First-principles data

[LDA] Ru2PS2Br (P21), +1.5% biaxial strain in the (001) plane (remark: doubtful: the average over energy may be far from the value at the Fermi level itself, and can even change the other way): D(E) averaged from about 0.4 eV below to about 0.4 eV above E_F = 0.221 states/eV per atom
[r²SCAN] orthorhombic Ir2RuWO8 (Cmmm, #65), under biaxial strain of +1% in the (010) plane: D(E) averaged from about 0.4 eV below to about 0.4 eV above E_F = 0.372 states/eV per atom
[LDA] orthorhombic NbTiSi4 (Pmma, #51), under biaxial strain of -1.5% in the (001) plane: D(E) averaged from about 0.4 eV below to about 0.4 eV above E_F = 0.361 states/eV per atom
[SCAN] HfTi5C3N3 (Cm): D(E) averaged from about 0.4 eV below to about 0.4 eV above E_F = 0.295 states/eV per atom
[PBE] mu-Fe7Nb6: D(E) averaged from about 0.4 eV below to about 0.4 eV above E_F = 1.183 states/eV per atom, spin polarisation of the electronic states near the Fermi level = -6.04 %, maximum site-projected spin moment = 1.413 μB
[r²SCAN] monoclinic Ti7HfSi8 (Pm, #6), uniaxial [010] strain of +1%: D(E) averaged from about 0.4 eV below to about 0.4 eV above E_F = 0.360 states/eV per atom, elastic strain energy = 0.873 meV atom⁻¹, uniaxial stress (+ tensile, − compressive) = 2.098 GPa
[vdW-DF] orthorhombic Ni5Co4Fe2Mn (Pmmm, #47), uniaxial [001] strain of +3.6%: D(E) averaged from about 0.4 eV below to about 0.4 eV above E_F = 1.012 states/eV per atom, spin polarisation of the electronic states near the Fermi level = -25.70 %, maximum site-projected spin moment = 2.757 μB
[optB88-vdW] Na4Mn4PAs3 (Pmm2), spins ferromagnetic: D(E) averaged from about 0.4 eV below to about 0.4 eV above E_F = 0.593 states/eV per atom, spin polarisation of the electronic states near the Fermi level = -12.44 %, maximum site-projected spin moment = 1.670 μB
[PBEsol] orthorhombic Si3C2Ge (Cmc21, #36) (remark: doubtful): D(E) averaged from about 0.4 eV below to about 0.4 eV above E_F = 0.207 states/eV per atom
[LDA] hexagonal Ru3LaGeSi (P-6c2, #188): D(E) averaged from about 0.4 eV below to about 0.4 eV above E_F = 0.805 states/eV per atom
[PBEsol] SnSi5C4Ge2 (P3m1): D(E) averaged from about 0.4 eV below to about 0.4 eV above E_F = 0.210 states/eV per atom
[PBE] L12 MnPt3, spin-paired calculation: D(E) averaged from about 0.4 eV below to about 0.4 eV above E_F = 1.987 states/eV per atom, energy referenced to the solution from a ferromagnetic initial guess = 1468 meV per Mn atom